LuLiCs2Cl6 [R-3m] by HSE06@PBE → calculated electronic band gap 6.8 eV
NbTaCN [P-6], uniaxially strained by -1% along [0001] by PBE → DOS within ~0.4 eV of EF 0.380 states/eV per atom, strain energy per atom 2.020 meV per atom, σ (uniaxial, tension positive) -5.366 GPa
In2AgNaS4 [C2/m] by PET-MAD-S 1.6+D3(BJ) (machine-learned potential) → Hill shear modulus 21.40 GPa, Young's modulus (Voigt–Reuss–Hill average) 57.66 GPa, Poisson's ratio from the Hill-averaged bulk and shear moduli 0.347, polycrystalline longitudinal sound velocity 4.277 km s⁻¹, polycrystalline shear wave velocity 2.068 km s⁻¹, elastic-constant Debye temperature TD 253.8 K
Bi2PrO4Cl [P4/mmm] by r2SCAN (remark: doubtful: the cells may be in different spin or electronic states, so their differences needn't come from the stated change) → magnetization M 0.2 Bohr magnetons per atom
BiSbSeTe2, 2D slab by PBEsol (remark: without LO-TO splitting) → highest phonon wavenumber at q = 0 (without LO–TO splitting) 181 1/cm
ordered HgS0.5Te0.5 [P3m1] by r2SCAN → atomic volume 31 A^3/atom
otavite (cadmium carbonate) by PBE0 → calculated electronic band gap 5.6 eV
ordered In0.5Ga0.5P0.75As0.25 [R3m], under uniaxial strain of +3% in the [0001] direction, other dimensions fixed by HSE06 → calculated electronic band gap 0.7 eV